Calculated properties

At the r²SCAN+rVV10 level, Rb2NdBiS4 in P2/m (remark: 4f levels left out) shows a theoretical lowest direct bandgap of 2.52 eV. At the r²SCAN+rVV10 level, Tl₂CeSe₃ in C2/m shows a ΔHf of -1.18 eV per atom. At the HSE level, Tl₃ErTm₂Te₆ in C2/m (remark: 4f levels left out) shows a theoretical lowest direct bandgap of 1.49 eV, a theoretical band gap with SOC of 0.83 eV and a theoretical lowest direct bandgap including spin-orbit interaction of 1.23 eV. At the r²SCAN level, ZnSiP in C2/m shows an average Bader volume per Zn atom of 13.9 Å3, an average Bader volume per Si atom of 18.1 Å3 and an average Bader volume per P atom of 24.8 Å3. According to HSE, RhAuSb4 in P21/c has a theoretical energy gap of 0.00 eV. At the r²SCAN level, Gd₅Au₂Sb in I4/mcm shows a local magnetic moment on Au of 0.06 Bohr magnetons and a local magnetic moment on Sb of -0.12 Bohr magnetons. According to r²SCAN shifted to the HSE06 gap, K₂Zn₂Be₂Si₃O₁₁ in Imma has a static refractive index n(0) of 1.61, an ion-clamped dielectric constant of 2.61, a RI at 589 nm of 1.63, a birefringence Δn at long wavelengths of 0.016, an optical birefringence at 589 nm of 0.017 and a Vd of 68. At the r²SCAN level, Ti2MnCu in P4/mmm shows a ΔHf of -0.07 eV per atom. At the r²SCAN+U level, NaSrCeBr6 in P-31c shows a Bader partial charge averaged over Na sites of 0.88 e, a Bader partial charge averaged over Sr sites of 1.63 e, a Bader partial charge averaged over Ce sites of 2.01 e and a Bader partial charge averaged over Br sites of -0.75 e. At the r²SCAN level, Ba₃Ir₂Si₄ in C2/m shows an average Bader volume per Ba atom of 28.2 Å3, an average Bader volume per Ir atom of 29.9 Å3 and an average Bader volume per Si atom of 19.9 Å3. At the r²SCAN+rVV10 shifted to the HSE06 gap level, Cs₃KCu₂Cl₆ in P-3m1 shows an ordinary refractive index at 589 nm of 1.59 and a nc(589 nm) of 1.55. At the r²SCAN+rVV10 level, UBrCl2 in Cmcm shows a magnitude of the Cl quadrupole coupling constant of 9.82 MHz and a highest Cl NQR frequency of 5.07 MHz. At the r²SCAN+rVV10 level, Er₆NiI₁₀ in P-1 shows a ΔHf of -1.39 eV per atom. At the r²SCAN level, VPt₃Zn₂ in P4/mmm (remark: metallic, and in good metals electrons carry most of the heat) shows a ratio of bulk modulus to shear modulus of 2.35, a longitudinal acoustic velocity of 4.60 km/s, a shear wave velocity of 2.40 km/s, an average acoustic velocity of 2.68 km/s, a Debye temperature of 329 K and a theoretical minimum κL of 0.89 W/m·K. According to r²SCAN, NdRh₂Si₂ in I4/mmm has a visible transmittance T_vis at a film thickness of 10 nm of 34 %, a spectral width of the indefinite-permittivity range of 0.00 eV and an average imaginary part of the interband relative permittivity (800–2500 nm) of 32. According to r²SCAN, Sr3AlTi2O9 in P-3m1 has a Vzz at the Al nucleus of 0.05 ×10²¹ V/m², an EFG asymmetry parameter η at the Al site of 0.00, a magnitude of the Al quadrupole coupling constant of 0.163 MHz, a highest Al NQR frequency of 0.049 MHz and a Vzz at the Ti nucleus of 0.01 ×10²¹ V/m². According to r²SCAN, Sr₆PdAu₅ in Cmmm has a theoretical band gap with SOC of 0.00 eV. According to r²SCAN+rVV10, NaLa₂InSe₄ in P2/m has a theoretical lowest direct bandgap of 1.31 eV. According to r²SCAN, Ca₂Pd₃SnGe₄ in P-4m2 has an unscreened Drude plasma energy of 4.37 eV, an unscreened plasma energy (minimum over polarisation directions) of 3.52 eV, an energy of the lowest plasmon mode of 13.82 eV, a plasmonic figure of merit −ε′/ε″ at 633 nm of 0.27, a solar absorptance of an opaque sample of 41 % and a visible transmittance T_vis at a film thickness of 10 nm of 33 %. According to r²SCAN, Mg₁₄ZrCu in P-6m2 has a shortest Mg–Cu distance of 2.98 angstrom, a NN Mg–Mg separation of 3.03 angstrom and a shortest Mg–Zr distance of 3.12 angstrom. At the HSE level, K₃Tl₃PbBr₈ in R-3m shows a theoretical lowest direct bandgap of 4.34 eV, a theoretical band gap with SOC of 3.73 eV and a theoretical lowest direct bandgap including spin-orbit interaction of 3.93 eV. According to r²SCAN, Sr₃Al₄ in Cmcm has an average Bader volume per Sr atom of 22.6 Å3 and an average Bader volume per Al atom of 34.1 Å3. At the r²SCAN level, V₁₂Si₃P in Pmmm shows a ΔHf of -0.56 eV per atom. According to r²SCAN, V₃Ru₂Pt₃ in Immm has a N(EF) including spin-orbit coupling of 0.81 per eV per atom and a cohesive energy with SOC of 5.63 eV per atom. At the r²SCAN level, Bi₂GeO₅ in Cmc2₁ shows an a-axis hole mass mh,a of 0.89 m0, a hole mass parallel to the c-axis of 5.5 m0 and a hole effective mass along [010] of 5.9 m0. At the r²SCAN shifted to the HSE06 gap level, AgBi₂S₃F in P2₁/m shows a theoretical offset of the absorption onset above the band gap of 0.68 eV, an E_onset (direct absorption, α = 10/μm) of 2.63 eV, a coefficient of direct absorption for 589 nm light of 0.59 per μm and a maximum theoretical PV efficiency for a 0.5-micrometer-thick absorber (direct absorption only) of 12.1 %. At the r²SCAN level, ScNb₂Al in P4/mmm shows a scandium 3d occupation number per atom of 1.8, an EF-referenced center of mass of the occupied Sc 3d partial DOS of -1.58 eV, a niobium 4d occupation number per atom of 4.3, an EF-referenced center of mass of the occupied Nb 4d partial DOS of -1.68 eV, an aluminum 3p occupation number per atom of 2.4 and an EF-referenced center of mass of the occupied Al 3p partial DOS of -2.33 eV. According to HSE, C₂₆H₃₁N₃O₆ in P1 has a theoretical energy gap of 3.92 eV. At the r²SCAN level, Ca₃Cu₂Sn₄ in C2/m shows a Bader partial charge averaged over Ca sites of 1.36 e, a Bader partial charge averaged over Cu sites of -0.38 e and a Bader partial charge averaged over Sn sites of -0.83 e. At the r²SCAN+U level, Ba₆Y₂Fe₄O₁₅ in P2/c shows a second-order elastic constant C11 of 160 GPa, a second-order elastic constant C12 of 62.7 GPa, a second-order elastic constant C13 of 74.5 GPa, a second-order elastic constant C22 of 163 GPa, a second-order elastic constant C23 of 52.1 GPa and a second-order elastic constant C33 of 140 GPa. At the r²SCAN level, Rb2IrBr2F4 in I4/mmm shows a Vzz at the Rb nucleus of 4.15 ×10²¹ V/m², an EFG asymmetry parameter η at the Rb site of 0.00, a magnitude of the Rb quadrupole coupling constant of 13.4 MHz, a highest Rb NQR frequency of 6.70 MHz, a Vzz at the Br nucleus of 44.7 ×10²¹ V/m² and an EFG asymmetry parameter η at the Br site of 0.00. At the r²SCAN level, Sr₂Mg₃InSn₄ in P-4m2 shows a reflectivity (450 nm) of 63 %, a reflectivity (550 nm) of 52 %, a reflectivity (633 nm) of 53 % and a reflectivity (650 nm) of 52 %.